formula & space group & system & theory & result \\
\hline
GeSe & - & Sb atom occupying a Ge lattice site (Sb_Ge) in a sheet, 1 in 16 & DFT (PBEsol) & length of lattice vector a 3.949 angstrom; unit-cell parameter b 4.111 angstrom; out-of-plane distance between the outermost atoms 2.737 angstrom; mean dopant-site bond length (CN = 3) 2.812 angstrom; relative change in area per atom 0.949 % \\
tetragonal CuBiOTe & P4/nmm & neutral Bi-on-Te antisite (Bi_Te), 32-atom cell & DFT (PBE) & average outward movement of the atoms coordinating the defect site 0.019 angstrom; largest displacement of a host atom 0.054 angstrom \\
orthorhombic ZrTa2Si6(001) slab & C222 & 20.1 Å film & DFT (PBE) & WF 4.12 eV \\
trigonal Mg2PCl(11-20) slab & P3m1 & 9.9 Å film & DFT (PBE) & ionisation energy 5.05 eV \\